[HSE06] monoclinic hafnium dioxide (space group P2_1/c, No. 14), scandium-for-hafnium substitution (Sc_Hf), q = 0, S = 1/2, approximately C1 symmetry (remark: a lower, rearranged state exists): N↑ − N↓ summed over all Hf atoms = -0.03 electrons, N↑ − N↓ summed over all O atoms = 1.04 electrons, N↑ − N↓ summed over all Sc atoms = -0.01 electrons